Simulation summary

tetragonal LiPd5As [P4/mmm] | optB86b-vdW | atomic volume 15.4 Å³/atom
tetragonal LaBiO2Se [I4mm] | DFT (PBEsol) | atomic volume 18.9 Å³/atom
trigonal Nb3AlCN [P-3m1] | r²SCAN+SOC | atomic volume 13.3 Å³/atom
tetragonal Cs2PbClI5 [I4mm] | HSE06 hybrid DFT | atomic volume 46.7 Å³/atom
rhombohedral In4Al4NAs7 [R3m], under an applied pressure of 3 GPa | MACE-MPA-0+D3(BJ) (machine-learned potential) | atomic volume 22.8 Å³/atom
monoclinic PbC2Si5 [Cm] | HSE06 hybrid DFT | atomic volume 15.9 Å³/atom
trigonal Cu2Pt3 [P-3m1] | DFT (PBEsol) | atomic volume 14.6 Å³/atom
Ca2MgPAs [Cmc21] | PET-OMAD-S (machine-learned potential) | atomic volume 23.9 Å³/atom
hexagonal LaPdPb [P63mc] | optPBE-vdW | atomic volume 26.1 Å³/atom
tetragonal Rb2PdH2 [I4/mmm] | sX-LDA | atomic volume 21.9 Å³/atom
Zr8Si3Ge [P422] | HSE06 hybrid DFT | atomic volume 19.4 Å³/atom
trigonal SrZrAg2Zn2 [P-3m1] | DFT-LDA | atomic volume 20.5 Å³/atom